First-principles data

Task: estimate the AFQMC on cohesion (with the RPA's size correction) result for SrMg(CO3)2 (R-3).
Answer: E_coh (AFQMC) 5.83 eV atom⁻¹ and correlation fraction of the cohesive energy (E_coh^corr/E_coh) 33 %

Q: What does AFQMC on cohesion (with the RPA's size correction) give for antiperovskite Ca3SbN?
A: The E_coh (AFQMC) is 3.81 eV atom⁻¹ and the correlation fraction of the cohesive energy (E_coh^corr/E_coh) is 43 %.

Task: estimate the AFQMC on cohesion (with the RPA's size correction) result for Ca2NF (calcium nitride fluoride) (R-3m).
Answer: E_coh (AFQMC) 4.50 eV atom⁻¹ and correlation fraction of the cohesive energy (E_coh^corr/E_coh) 37 %

Q: What does AFQMC on cohesion (with the RPA's size correction) give for Li2ZnS2 (P3m1)?
A: The E_coh (AFQMC) is 3.43 eV atom⁻¹ and the correlation fraction of the cohesive energy (E_coh^corr/E_coh) is 33 %.